Calculated properties

| Formula | Space group | Functional | E − E(I41md ordering) [meV atom⁻¹] |
|---|---|---|---|
| GeSnC | P2/c | PET-OMat-S (machine-learned potential) | -75.08 |